{"compound": "hexagonal Ti2Sn2N", "space_group": "P63/mmc, no. 194", "method": "r2SCAN", "volume [Å^3/atom]": 16.8}
{"compound": "Zn2SiO4-III", "space_group": "Pnma", "method": "HSE06 with spin-orbit coupling where it matters, over all directions", "effective mass of electrons [mₑ]": 0.40}